r²SCAN predicts that Pd$_{8}$SbP$_{2}$ [C2/m] has a width of hyperbolic range of 0.00 eV and a mean interband ε2 from 800 to 2500 nm of 36.

r²SCAN gives Y$_{2}$PdAu$_{8}$ [Immm] a width of hyperbolic range of 0.00 eV and a mean interband ε2 from 800 to 2500 nm of 32.

r²SCAN predicts that Sr$_{2}$Rh$_{2}$Zn [Immm] has a width of hyperbolic range of 0.00 eV and a mean interband ε2 from 800 to 2500 nm of 22.

r²SCAN gives MgPd$_{2}$Al [P4/mmm] a width of hyperbolic range of 0.00 eV and a mean interband ε2 from 800 to 2500 nm of 19.